Simulation summary

rhombohedral ordered Si2.5Ge0.5N4 (No. 166) was studied in PBE+D3 (remark: doubtful: it includes the strain energy of another functional's geometry), where its energy of mixing from Ge3N4 and Si3N4 in the Fd-3m structure equals 41.70 meV/atom.